Computed values

bare TiN(100) slab, reaction Ru(dmbd)(CO)3 → RuC9H10O3* (in which its C bonds to the surface's N; Ru(dmbd)(CO)3 = tricarbonyl(2,3-dimethylbutadiene)ruthenium), A = 1.16 nm², P = 10 Pa
functional: transition-state theory on rev-vdW-DF2//r2SCAN+rVV10
remark: this method missed its lab check on sticking probabilities; the product can fall back, so it assumes a further step that takes 1 s
log10 of net reaction events per site per second at 150 °C, disregarding competing reactions: -4.5
log10 of net reaction events per site per second at 250 °C, disregarding competing reactions: -6.7
log10 of net reaction events per site per second at 350 °C, disregarding competing reactions: -8.3
log10 of net reaction events per site per second at 450 °C, disregarding competing reactions: -9.4